Compound, System, Functional, Remark, ¹⁷O quadrupole coupling C_Q (eQV_zz/h) [MHz]
InGaZnO4 in the amorphous state, "O atom (bonded to 3 In and 1 Zn; 3.43 Å from the defect) at an O vacancy (charge +2; the missing O was bonded to 3 In and 1 Zn; nearest metals In at 2.2 Å, Zn at 2.3 Å, In at 2.4 Å, In at 2.6 Å and Ga at 3.1 Å)", HSE06 on r²SCAN geometries, such values missed their lab check; a learned potential made the glass, -3.94